VPtNi [P-6m2] by HSE06 -> N(E) within ~0.2 eV of E_F 0.503 states/eV per atom, mean Fermi velocity ⟨v_F⟩ 5.902 10⁵ m/s
VPd2Pt [P4/mmm], (100) biaxial strain, ε_∥ = -2.4%, ε_⊥ = 0 by HISS -> N(E) within ~0.2 eV of E_F 0.374 states/eV per atom, spin polarisation near the Fermi level 12.37 %, maximum local spin moment 1.847 Bohr magnetons, energy relative to the unstrained structure 25.09 meV/atom, mean in-plane stress σ_∥ (positive = tensile) -11.98 GPa
Zr6C2B [P-31m], constrained to the Zr6C2N lattice by optB88-vdW -> N(E) within ~0.2 eV of E_F 0.857 states/eV per atom
WNb2VC4 [Pmm2] by HSE12s -> N(E) within ~0.2 eV of E_F 0.535 states/eV per atom
MnFe2Ge [Fm-3m] by GGA-PBEsol -> N(E) within ~0.2 eV of E_F 1.010 states/eV per atom, mean Fermi velocity ⟨v_F⟩ 1.406 10⁵ m/s, spin polarisation near the Fermi level 94.65 %, maximum local spin moment 2.519 Bohr magnetons
NbSnS2Se2 [P-3m1], +2.4% equibiaxial strain in (0001) by HSE06+D3(BJ) -> N(E) within ~0.2 eV of E_F 0.312 states/eV per atom, energy relative to the unstrained structure 13.10 meV/atom, mean in-plane stress σ_∥ (positive = tensile) 4.032 GPa
Cu3In [I4/mmm] by HSEsol -> N(E) within ~0.2 eV of E_F 0.226 states/eV per atom, mean Fermi velocity ⟨v_F⟩ 14.95 10⁵ m/s
Ti2Co3Al [R-3m], constrained to the Sc2Co3Al lattice by MS-B86bl -> N(E) within ~0.2 eV of E_F 0.909 states/eV per atom
Y2RuTe [R-3m] by HSE06 -> N(E) within ~0.2 eV of E_F 0.322 states/eV per atom
ZrInZn2 [I-4m2] by rev-vdW-DF2 -> N(E) within ~0.2 eV of E_F 0.821 states/eV per atom, mean Fermi velocity ⟨v_F⟩ 4.167 10⁵ m/s
Ba2InAuAs2 [P-6m2] by HSE06 -> N(E) within ~0.2 eV of E_F 0.414 states/eV per atom
Ca3MgCu2 [P4/mmm], +1% equibiaxial strain in (100) by LDA (VWN) -> N(E) within ~0.2 eV of E_F 0.847 states/eV per atom
D019 Ni3Sn, -0.8% equibiaxial strain in (0001) by LDA+SOC -> N(E) within ~0.2 eV of E_F 0.575 states/eV per atom
W2Ir3Zn [P4/mmm] by HISS -> N(E) within ~0.2 eV of E_F 0.327 states/eV per atom
SrGaSi [I41md] by HSE06 -> N(E) within ~0.2 eV of E_F 0.336 states/eV per atom
ScCuAg2 [P4mm] by r2SCAN+SOC -> N(E) within ~0.2 eV of E_F 0.418 states/eV per atom, mean Fermi velocity ⟨v_F⟩ 5.737 10⁵ m/s